Task: estimate the rev-vdW-DF2 result for Ne63Tl in Fm-3m.
Answer: ΔE_f 0.01 eV/atom

Q: What does r²SCAN give for Sr2MgUO6 in P21/c?
A: The ΔE_f is -3.31 eV/atom.

Task: estimate the HSE06 result for BaTa2O6 in Pbam.
Answer: ΔE_f -3.12 eV/atom

Task: estimate the r²SCAN result for Mg2Ti4O9 in P-3c1.
Answer: ΔE_f -3.20 eV/atom

Measurements on Bi2GeTe4 (R-3m) find a formation enthalpy of -114 kJ/mol.
Task: estimate the r2SCAN+rVV10 result for Bi2GeTe4 in R-3m.
Answer: ΔE_f -0.19 eV/atom

Q: What does r2SCAN+U give for Ni8MnRh15O32 in P1?
A: The ΔE_f is -1.05 eV/atom.

Task: estimate the r2SCAN+U result for Cu7NiCr8O32 in P-1.
Answer: ΔE_f -1.38 eV/atom

Task: estimate the r²SCAN result for Ba2AgZn3 in Cm.
Answer: ΔE_f -0.21 eV/atom